{"compound": "AlIr2HfSr(100) surface", "space_group": "I-4m2, tetragonal", "system": "8.5 Å thick", "method": "r2SCAN", "density of states within about 0.2 eV of the Fermi energy [states/eV per atom]": 0.506}
{"compound": "Cu3Zr", "space_group": "P63/mmc, hexagonal", "method": "MS0", "density of states within about 0.2 eV of the Fermi energy [states/eV per atom]": 0.677}
{"compound": "Al4Ni2IrRu(11-20) surface", "space_group": "R-3m, rhombohedral", "system": "6.2 Å thick", "method": "HSE06", "density of states within about 0.2 eV of the Fermi energy [states/eV per atom]": 0.347}
{"compound": "CoFeMn2(100) surface", "space_group": "I4/mmm, tetragonal", "system": "6.9 Å thick", "method": "HSE06", "density of states within about 0.2 eV of the Fermi energy [states/eV per atom]": 0.175, "spin polarisation in the vicinity of the Fermi level [%]": 26.78, "max. atomic spin moment ms [μ_B]": 3.869}
{"compound": "Ir2CoZn", "space_group": "P4mm", "system": "(110) surface, 7.6 Å film", "method": "LDA", "density of states within about 0.2 eV of the Fermi energy [states/eV per atom]": 1.274, "spin polarisation in the vicinity of the Fermi level [%]": -25.11, "max. atomic spin moment ms [μ_B]": 1.332}
{"compound": "RhFe2Zr3", "space_group": "P4/mmm, tetragonal", "method": "r²SCAN+rVV10", "density of states within about 0.2 eV of the Fermi energy [states/eV per atom]": 0.592, "spin polarisation in the vicinity of the Fermi level [%]": 4.84, "max. atomic spin moment ms [μ_B]": 1.657}
{"compound": "NiRu2Mo", "system": "film with its surfaces parallel to the (100) planes, thickness ≈ 8 Å, indexed as {11-20} in the underlying hexagonal cell, Pt substituted for the outermost Ni", "method": "PBEsol", "density of states within about 0.2 eV of the Fermi energy [states/eV per atom]": 1.159}
{"compound": "Co5Fe(10-10) surface", "space_group": "P-62m, hexagonal", "system": "11.1 Å thick", "method": "PBEsol", "density of states within about 0.2 eV of the Fermi energy [states/eV per atom]": 0.994, "spin polarisation in the vicinity of the Fermi level [%]": -60.73, "max. atomic spin moment ms [μ_B]": 2.480}
{"compound": "RhLa2(11-20) surface", "space_group": "R-3m, rhombohedral", "system": "8.5 Å thick", "method": "r²SCAN+SOC", "density of states within about 0.2 eV of the Fermi energy [states/eV per atom]": 1.069}
{"compound": "Nb8Fe", "space_group": "Fmmm", "system": "(001) surface, 13.6 Å film", "method": "r²SCAN+rVV10", "density of states within about 0.2 eV of the Fermi energy [states/eV per atom]": 1.060}
{"compound": "Au4ZnGe", "space_group": "Fddd", "system": "(010) surface, 11.3 Å film", "method": "r2SCAN", "density of states within about 0.2 eV of the Fermi energy [states/eV per atom]": 0.389}
{"compound": "Sc4BBrCl4(010) surface", "space_group": "C2/m, monoclinic", "system": "5.3 Å thick", "method": "PBEsol", "density of states within about 0.2 eV of the Fermi energy [states/eV per atom]": 0.688}
{"compound": "ordered LaIn0.5Ga0.5(110) surface", "space_group": "Fm-3m, cubic", "system": "13.5 Å thick", "method": "HSE12", "density of states within about 0.2 eV of the Fermi energy [states/eV per atom]": 0.415}
{"compound": "NbZrHf2N4(11-20) surface", "space_group": "P-6m2, hexagonal", "system": "7.7 Å thick", "method": "HISS", "density of states within about 0.2 eV of the Fermi energy [states/eV per atom]": 0.244}
{"compound": "La2Pd6Sn", "space_group": "P-3m1", "method": "rev-vdW-DF2", "density of states within about 0.2 eV of the Fermi energy [states/eV per atom]": 0.603}
{"compound": "Rh3ScY2", "system": "film with its surfaces parallel to the (010) planes, film thickness ~14 Å, {110}-oriented with respect to the parent cubic axes", "method": "HSE06", "remark": "doubtful", "density of states within about 0.2 eV of the Fermi energy [states/eV per atom]": 0.481}